First-principles data

At the LAK on r2SCAN geometries level, a Zn atom (bonded to 4 O; 3.65 Å from the defect) at interstitial H (charge -1; as a hydroxyl; nearest metals Zn at 2.4 Å, Ga at 2.4 Å, Ga at 2.5 Å, In at 2.7 Å and Zn at 2.7 Å) in a-InGaZnO4 (cooling rate 270 K/ps) (remark: such values missed their lab check; a learned potential made the glass; the structure isn't a minimum in HSE06; it may ionize in a larger cell; metals trap two of the electrons, and in HSE06 such forms are almost never as stable as charge +1) shows a quadrupole coupling C_Q of ⁶⁷Zn of 21.8 MHz.